Computed values

The band of the Mo-O stretch of OH bonded to Mo (one mode per cell) at the reacting site before the step O-MoCl3(OH)* + H2O → O-MoCl2(OH)2* + HCl (earlier: MoCl5 binds at O-H and loses Cl as HCl, then H2O replaces the grafted group's Cl with OH, releasing HCl) on (101)-oriented alpha-cristobalite SiO2 with 4.9 Q3 Si-OH surface sites per nm² (cell area 1.6 nm²) was studied in DFT (PBEsol) (remark: not checked against measurements; less sure, as it couples to atoms that were held), where its absolute IR intensity A per cell (E-field perpendicular to the surface) equals 4.4 km/mol.

A surface O atom (bonded to 3 In, and to Si of the adsorbate; 0.2 Å above the adsorbate-free surface's top heavy atom) beside reacted SiH2Cl2 (split into ClH2Si (on O) and Cl (on In)) on bare bixbyite In2O3(111) (coverage 0.56 per nm²) was studied in PBEsol ΔSCF on r2SCAN+rVV10 geometries (remark: its lab check passed, but had no case like this; other products may be lower), where its O 1s core ionization energy (relative to the vacuum level of the surface with no adsorbate, calibrated using one experimental peak) equals 536.76 eV and its XPS chemical shift of O 1s from the substrate component equals 1.65 eV.

Within rev-vdW-DF2, the dissociation of adsorbed HCOOH into adsorbed HCOO and H on CO-precovered Mo(110) (10.7 CO per nm²) (surface cell area 1.12 nm²) is found to have a d(O–H) at the transition state for the bond being cleaved of 1.30 angstrom, a magnitude of the TS imaginary frequency with the slab atoms held fixed of 1188 1/cm, a net atomic Bader charges summed over the adsorbate in the transition state of -0.37 e and a ZPE correction to Ea,fwd of -0.21 eV.

Within ωB97X-D3(BJ), gaseous Ir(C2H5)(CO)4 is found to have a dipole moment of 0.35 D.

Within optB88-vdW//rev-vdW-DF2, AlH(CH3)2* → AlH(CH3)* + CH3* on Cl-precovered (8.6 nm⁻²) Al/Sc-terminated Al3Sc(111) (surface cell area 1.16 nm²) (remark: the same calculation in rev-vdW-DF2 missed its lab check on clean surfaces' barriers; any barrier to entering the layer is left out) is found to have a saddle-point energy with respect to the gaseous reactant of -0.12 eV.

A Cl atom (bonded to Ti) of intact adsorbed TiCl4 on bare monoclinic ZrO2(-111) (coverage 0.75 per nm²) was studied in r2SCAN+rVV10, where its Cl–Ti bond length equals 2.19 angstrom and its vertical offset Δz from the highest non-H atom of the pre-adsorption surface equals 3.3 angstrom.

Within HSE06 on r2SCAN geometries, an ordered substitutional alloy with Bi occupying 1/16 of the Ge sites in Ge (Fd-3m) (Ge15Bi (F-43m), uncharged cell, stretched in the [111] direction with all other strains free to relax) (remark: not checked against measurements; a rough estimate, from a coarse k-mesh; the structure may change to another form before the highest stress; earlier instabilities weren't tested) is found to have an ideal tensile strength estimated at the r2SCAN peak strain of 11.8 GPa.

the surface reaction HCO(a) → CO(a) + H(a) on the Si termination of HfSi(210) (unit cell axes b < c < a) was studied in harmonic transition-state theory on r2SCAN+rVV10//rev-vdW-DF2 (remark: the same calculation in rev-vdW-DF2 missed its lab check on barriers), where its log10(k1/s⁻¹), forward step, T = 200 °C equals 7.3, its log10(k1/s⁻¹), forward step, T = 300 °C equals 8.4, its log10(k1/s⁻¹), forward step, T = 400 °C equals 9.2 and its log10 kb (s⁻¹ per site, unit coverages) at 300 °C equals 9.4.